Calculated properties

## tetragonal YRu2Ge2 in I4/mmm
HISS results
remark: without LO-TO splitting
top zone-centre optical mode: 314 1/cm

## tetragonal Ba2SrMg in P4/mmm
DFT-r2SCAN results
volume per atom: 52.3 Å^3/atom

## CdAgPO4 in I-4
DFT-PBEsol results
hole effective mass (harmonic mean over directions): 3.773 m0
Voigt–Reuss–Hill shear modulus: 9.41 GPa
isotropic Young's modulus in the Voigt–Reuss–Hill (VRH) scheme: 26.94 GPa
elastic constant C11: 93.33 GPa
elastic constant C12: 77.91 GPa

## spinel CdIn2O4 in Fd-3m, +2% biaxial strain in the (110) plane
DFT-PBEsol results
remark: doubtful
average electronic part of the relative permittivity: 5.194
isotropically averaged refractive index n(λ → ∞): 2.279

## GeSi5 in Imm2, at 4 GPa
TASK results
computed band gap: 0.93 eV

## cubic VNi in Pm-3m
DFT (LDA) results
computed band gap: 0.00 eV

## orthorhombic Sc3IrGa2AlGe2 in Amm2
DFT (LDA) results
remark: doubtful: it includes the strain energy of another functional's geometry
formation energy from the elements: -0.87 eV atom⁻¹

## tetragonal Ni2CuIn in I-4m2
PET-OMat-S (machine-learned potential) results
lowest ω_opt(Γ) (< 0 if imaginary): 127.8 1/cm

## tetragonal MgLu3Y2 in P4/mmm
vdW-DF2 results
bulk modulus B0: 41 GPa

## orthorhombic ordered ZrSi0.75Ge0.25Te0.5Se0.5 in Fmm2
DFT-PBEsol results
polycrystalline transverse sound velocity: 3.177 km s⁻¹
ΘD (elastic): 387.6 K

## Al5As4Sb in R3m
DFT-PBEsol results
elastic constant C13: 35.68 GPa
elastic constant C33: 132.6 GPa
elastic constant C44: 32.09 GPa
ν_VRH: 0.269
Vickers hardness (empirical model): 5.539 GPa
longitudinal sound velocity vl (polycrystalline): 5.496 km s⁻¹

## T′-La2PdO4 in I4/mmm
PET-OMat-S (machine-learned potential) results
remark: without LO-TO splitting
top zone-centre optical mode: 522 1/cm